First-principles data

formula & symmetry & functional & mean distance from Ba to its 7 nearest neighbours [Å] & mean distance from Sr to its 7 nearest neighbours [Å] \\
\hline
monoclinic BaSr2Pd2Cd2 & C2/c, monoclinic & r2SCAN & 3.368 & 3.404 \\